TlVF4 (space group No. 11) | r2SCAN+U | cell volume per atom 16.0 Å³ per atom